crystal  symmetry  case  method  remark  result  experiment
Ca$_{4}$Bi$_{2}$O  I4/mmm  -  HSE06  -  calculated smallest valence-to-conduction band gap at the same k-point 1.763 eV  -
ordered CdS$_{0.25}$Se$_{0.5}$Te$_{0.25}$  P4/mmm  -  SevenNet-l3i5 (machine-learned potential)  -  bulk modulus B$_{0}$ 59 GPa  -
NbIrCuPt  Pmmm  -  r2SCAN  -  density of states within about 0.2 eV of the Fermi energy 0.845 states/eV per atom; average electron speed at the Fermi level 3.383 10⁵ m/s; isotropically averaged Drude plasma energy 5.033 eV; orientationally averaged ρλ figure of merit 8.207 10⁻¹⁶ Ω m²  -
LaRhNi  Imma  -  r2SCAN  -  density of states within about 0.2 eV of the Fermi energy 0.637 states/eV per atom; isotropically averaged Drude plasma energy 3.449 eV; orientationally averaged ρλ figure of merit 14.71 10⁻¹⁶ Ω m²  -
V$_{4}$GaGeC$_{2}$  P$\bar{6}$m2  -  r2SCAN  -  minimum optical phonon frequency ω$_{min}$ at the Γ point (imaginary modes negative) 106.0 cm-1  -
La$_{4}$S$_{2}$TeSeH$_{4}$  C2/m  ε$_{biax}$ = +0.8% in the (001) plane  r2SCAN  -  length of lattice vector a 17.75 angstrom; length of lattice vector b 4.154 angstrom; lattice constant c 7.134 angstrom; volumetric mass density 5.744 g/cm3; mean nearest-neighbour distance 2.617 angstrom; shortest center-to-vertex distance in the La coordination polyhedron 2.353 angstrom  -
SrSn2Br5Cl  Cm  -  PBEsol  -  minimum optical phonon frequency ω$_{min}$ at the Γ point (imaginary modes negative) 27.54 cm-1; average high-frequency dielectric constant 4.621; long-wavelength index of refraction (isotropic average) 2.150  -
MgZn2S3  P31m  -  GW (G₀W₀@r²SCAN)  -  calculated VBM–CBM gap 4.05 eV  -
ZrIr$_{2}$  Cmmm  keeping the TiIr$_{2}$ lattice  r2SCAN  -  density of states within about 0.2 eV of the Fermi energy 0.492 states/eV per atom  -
LaRu$_{2}$SiGeN  I4mm  -  r2SCAN  -  calculated VBM–CBM gap 0.00 eV  -
IrRh$_{2}$Pt  I4/mmm  -  r²SCAN+SOC  -  cell volume per atom 14.2 Å3/atom  -
B2 CoHf  Pm$\bar{3}$m  keeping the CoIn lattice  HISS  without LO-TO splitting  ω$_{max}$(Γ) 172 cm-1  -
ReB2  R-3m  -  r2SCAN  -  volumetric mass density 12.96 g/cm3; mean nearest-neighbour distance 1.912 angstrom; length of lattice vector a 2.963 angstrom; lattice constant c 21.01 angstrom; average of the 10 shortest interatomic distances from the Re site 2.334 angstrom  ReB2 (P63/mmc): density = 12.7 g/cm³
Ca$_{4}$Pd$_{4}$ZnAg  C2/m  -  HSE06  -  density of states within about 0.4 eV of the Fermi energy 0.311 states/eV per atom  -
In2Ga2AlAs5  R3m  -  PBEsol  -  cell volume per atom 24.9 Å3/atom  -
HfPdTe$_{4}$  P$\bar{3}$m1  -  WC  -  density of states within about 0.2 eV of the Fermi energy 0.348 states/eV per atom  -